r2SCAN+rVV10 run on amorphous Si53Al34Ca13 oxynitride with 20% N (remark: a learned potential made the glass) finished: density = 2.763 g/cm³, Young's modulus = 110 GPa, mean coordination of the cations = 4.37, mean bond length = 1.848 Å, formation energy = -2.69 eV/atom
r2SCAN+rVV10 run on melt-quenched amorphous Si0.54Al0.26La0.2OxNy (N/(N+O) = 0.54) (remark: a learned potential made the glass) finished: density = 3.887 g/cm³, Young's modulus = 144 GPa, mean coordination of the cations = 4.70, mean bond length = 2.009 Å, formation energy = -2.15 eV/atom